A15 Mo₃Al (#223) by r2SCAN meta-GGA => theoretical density 8.64 g/cm3, energy above the lowest-energy combination of other phases -128 meV/atom, cohesive energy Ec 5.38 eV per atom, density of states at the Fermi energy 0.43 per eV per atom [expt.: density = 8.619 g/cm³ (X-ray)]
TmTl₈ (#139) by r2SCAN meta-GGA (remark: 4f moments left out) => total magnetic moment per atom 0.00 μB/atom